{"compound": "copper zinc tin selenide (Cu2ZnSnSe4)", "space_group": "I-42m", "measured": "Cu2ZnSnSe4 (I-4): formation enthalpy = -391.91 kJ/mol (298 K, calorimetry from elements)", "method": "r2SCAN+rVV10", "ΔEf [eV per atom]": -0.46}
{"compound": "orthorhombic indium(II) sulfide", "method": "a fit to the RPA's screening (on r2SCAN's bands)", "inverse screening length [Å⁻¹]": 1.24}